crystal	symmetry	case	theory	remark	result
NbO5V	Cc	N_O (site 5 of 5), 10% N-doped	r²SCAN	-	total spin magnetic moment of the cell 1 Bohr magnetons; maximum spin magnetic moment on a single atom 0.554 Bohr magnetons
cubic O3SrTi	-	Sr_Ti[0], 35-atom simulation cell	GGA-PBE	doubtful	total spin magnetic moment of the cell 1.997 Bohr magnetons
α-Cl3Ti	R-3	v_Ti[0], 32-atom simulation cell	PBE+D3(BJ)	-	total spin magnetic moment of the cell 4 Bohr magnetons; maximum spin magnetic moment on a single atom 0.817 Bohr magnetons
Al5GaN6	P31m	C_N (site 3 of 3), 16.7% C-doped	GGA-PBE	-	total spin magnetic moment of the cell 0.999 Bohr magnetons; maximum spin magnetic moment on a single atom 0.178 Bohr magnetons
Mo2S3Se	P3m1	S_Mo[0] (next to 6 S), 24-atom simulation cell	LAK	doubtful: the moment doesn't fit the electron count, so bands are partly filled on this k-mesh	total spin magnetic moment of the cell 1.125 Bohr magnetons; maximum spin magnetic moment on a single atom 0.253 Bohr magnetons
MgZn4O5	R3m	neutral Zn vacancy (site 4 of 4), 30-atom cell	GGA-PBEsol	doubtful: the moment doesn't fit the electron count, so bands are partly filled on this k-mesh	total spin magnetic moment of the cell 1.838 Bohr magnetons; maximum spin magnetic moment on a single atom 0.305 Bohr magnetons
In5AsSb4	I-4m2	Ti substituting for In (site 3 of 3), 20% Ti	LAK	-	total spin magnetic moment of the cell 0.983 Bohr magnetons; maximum spin magnetic moment on a single atom 0.926 Bohr magnetons
Al3N4Sc	Pm-3m	v_Al[0], 32-atom simulation cell	GGA-PBEsol	doubtful	total spin magnetic moment of the cell 0.166 Bohr magnetons; maximum spin magnetic moment on a single atom 0.025 Bohr magnetons
cubic perovskite KO3Ta	-	N_O, 16.7% N-doped	mBJ	-	total spin magnetic moment of the cell 1 Bohr magnetons; maximum spin magnetic moment on a single atom 0.750 Bohr magnetons
2H-AlN	-	Si_N, 1 out of 18	GGA-PBE	-	total spin magnetic moment of the cell 0.999 Bohr magnetons; maximum spin magnetic moment on a single atom 0.208 Bohr magnetons
GeSi3O8	Cmmm	N substituting for O (site 3 of 3), 6.25% N	vdW-DF2	-	total spin magnetic moment of the cell 1 Bohr magnetons; maximum spin magnetic moment on a single atom 0.809 Bohr magnetons
C	-	Li_C in a sheet, 1 out of 32	GGA-PBE	doubtful: the moment doesn't fit the electron count, so bands are partly filled on this k-mesh	total spin magnetic moment of the cell 2.556 Bohr magnetons; maximum spin magnetic moment on a single atom 0.374 Bohr magnetons
marcasite-type FeP2	Pnnm	neutral P vacancy, 24-atom cell	r²SCAN	-	total spin magnetic moment of the cell 1 Bohr magnetons; maximum spin magnetic moment on a single atom 0.358 Bohr magnetons
Al2As7Ga3In2	P1	v_As[0] (next to 3 Al and 1 In), 28-atom simulation cell	GGA-PBEsol	doubtful	total spin magnetic moment of the cell 0.093 Bohr magnetons; maximum spin magnetic moment on a single atom 0.008 Bohr magnetons
Ba2ZrTiO6	Fm-3m	neutral Ba vacancy, 40-atom cell	GGA-PBEsol	doubtful: the moment doesn't fit the electron count, so bands are partly filled on this k-mesh	total spin magnetic moment of the cell 0.664 Bohr magnetons; maximum spin magnetic moment on a single atom 0.031 Bohr magnetons
K2NbO6Ta	Fm-3m	v_K[0], 40-atom simulation cell	rSCAN	doubtful	total spin magnetic moment of the cell 0.290 Bohr magnetons; maximum spin magnetic moment on a single atom 0.014 Bohr magnetons
Ge4Si	I-4m2	Mn_Si, 1 out of 6	rVV10+U	doubtful: the moment doesn't fit the electron count, so bands are partly filled on this k-mesh	total spin magnetic moment of the cell 3.341 Bohr magnetons; maximum spin magnetic moment on a single atom 4.131 Bohr magnetons
AlNi2O6Sb	R3	Sn_Al, 1 out of 4	GGA-PBE	doubtful	total spin magnetic moment of the cell 0.347 Bohr magnetons; maximum spin magnetic moment on a single atom 1.472 Bohr magnetons
GeN4Si2	Cc	v_Ge[0], 28-atom simulation cell	r²SCAN	-	total spin magnetic moment of the cell 4 Bohr magnetons; maximum spin magnetic moment on a single atom 0.542 Bohr magnetons
Ba2O6PbTi	P4mm	Al_Ti, 1 out of 4	GGA-PBEsol	doubtful: the moment doesn't fit the electron count, so bands are partly filled on this k-mesh	total spin magnetic moment of the cell 0.846 Bohr magnetons; maximum spin magnetic moment on a single atom 0.090 Bohr magnetons
H3O3Y	P63	Ca_Y, 1 out of 4	GGA-PBEsol	doubtful	total spin magnetic moment of the cell 0.425 Bohr magnetons; maximum spin magnetic moment on a single atom 0.034 Bohr magnetons
LaO6RuSr2	R-3	Sc_La, 1 out of 4	GGA-PBE	not the ground state; doubtful: the moment doesn't fit the electron count, so bands are partly filled on this k-mesh	total spin magnetic moment of the cell 11.6 Bohr magnetons; maximum spin magnetic moment on a single atom 1.833 Bohr magnetons
O4WZn	F-43m	vanadium incorporated on the tungsten sublattice, 12.5% V-doped	PBE+U	-	total spin magnetic moment of the cell 1 Bohr magnetons; maximum spin magnetic moment on a single atom 0.265 Bohr magnetons
Cl5IMg3	P31m	Cu_i[0], 27-atom simulation cell	DFT-LDA	-	total spin magnetic moment of the cell 0.998 Bohr magnetons; maximum spin magnetic moment on a single atom 0.220 Bohr magnetons